DFT results

R-3m SrNiF6(10-10) on P42/mnm SnO2(110) by r2SCAN+rVV10 with HSE06 band edges -> barrier height for holes going from SrNiF6 to SnO2 -2.36 eV, barrier height for electrons going from SnO2 to SrNiF6 -1.38 eV
tetragonal Ba2OTe(001)/SiO2(001) [P41212] interface by r2SCAN+rVV10 with HSE06 band edges -> barrier height for holes going from Ba2OTe to SiO2 3.61 eV, barrier height for electrons going from SiO2 to Ba2OTe -1.53 eV
hexagonal MoS2(0001)/hexagonal MoTe2(0001) interface by r2SCAN+rVV10 with HSE06 band edges -> barrier height for holes going from MoS2 to MoTe2 -0.322 eV, barrier height for electrons going from MoTe2 to MoS2 -0.0840 eV [observed: the interface of MoTe2 with MoS2: valence band offset = 0.9 eV (in size, atomically thin van der Waals heterostructure, XPS and UV-Vis absorption), conduction band offset = 0.46 eV (in size, atomically thin van der Waals heterostructure, XPS and UV-Vis absorption)]
cubic SrO(100)/orthorhombic LaOS(110) interface by r2SCAN+rVV10 with HSE06 band edges -> barrier height for holes going from SrO to LaOS -1.34 eV, barrier height for electrons going from LaOS to SrO 0.921 eV
trigonal Te(10-10)/rhombohedral InSe(0001) interface by r2SCAN+rVV10 with HSE06 band edges -> barrier height for holes going from Te to InSe 0.910 eV, barrier height for electrons going from InSe to Te 0.197 eV
F-43m ZnS(110) on F-43m AgI(110) by r2SCAN+rVV10 with HSE06 band edges -> barrier height for holes going from ZnS to AgI -0.559 eV, barrier height for electrons going from AgI to ZnS 0.569 eV
cubic Y2Ti2O7(100)/cubic Lu2O3(100) interface by r2SCAN+rVV10 with HSE06 band edges -> barrier height for holes going from Y2Ti2O7 to Lu2O3 0.520 eV, barrier height for electrons going from Lu2O3 to Y2Ti2O7 -0.694 eV
cubic SrF2(110)/cubic KMnF3(110) interface by r2SCAN+rVV10 with HSE06 band edges -> barrier height for holes going from SrF2 to KMnF3 -2.67 eV, barrier height for electrons going from KMnF3 to SrF2 1.32 eV
rhombohedral CdCl2(0001)/rhombohedral YOF(0001) interface, coincidence cell 3 by r2SCAN+rVV10 with HSE06 band edges -> barrier height for holes going from CdCl2 to YOF -1.18 eV, barrier height for electrons going from YOF to CdCl2 -2.98 eV
cubic NaF(100)/orthorhombic CaBr2(110) interface, coincidence cell 2 by r2SCAN+rVV10 with HSE06 band edges -> barrier height for holes going from NaF to CaBr2 -0.506 eV, barrier height for electrons going from CaBr2 to NaF 2.44 eV
cubic LaN(100)/perovskite YScO3(100) interface by r2SCAN+rVV10 with HSE06 band edges -> barrier height for holes going from LaN to YScO3 2.91 eV, barrier height for electrons going from YScO3 to LaN -2.75 eV
TiO2(101) [I41/amd]/α-CdP2(100) interface, coincidence cell 2 by r2SCAN+rVV10 with HSE06 band edges -> barrier height for holes going from TiO2 to CdP2 -3.03 eV, barrier height for electrons going from CdP2 to TiO2 -1.55 eV
F-43m ZnS(100) on P-3m1 Sm2O2S(01-11) by r2SCAN+rVV10 with HSE06 band edges (remark: 4f levels left out) -> barrier height for holes going from ZnS to Sm2O2S 0.374 eV, barrier height for electrons going from Sm2O2S to ZnS -0.155 eV
Fm-3m RbF(100) on Cmcm Sr3Sn2O7(100) by r2SCAN+rVV10 with HSE06 band edges -> barrier height for holes going from RbF to Sr3Sn2O7 -3.02 eV, barrier height for electrons going from Sr3Sn2O7 to RbF 0.595 eV
orthorhombic RuAs2(101)/orthorhombic OsAs2(101) interface by r2SCAN+rVV10 with HSE06 band edges -> barrier height for holes going from RuAs2 to OsAs2 -0.0315 eV, barrier height for electrons going from OsAs2 to RuAs2 -0.287 eV
Fm-3m NaBr(100) on Fm-3m RbH(100), fit 2 by r2SCAN+rVV10 with HSE06 band edges -> barrier height for holes going from NaBr to RbH -1.95 eV, barrier height for electrons going from RbH to NaBr -0.512 eV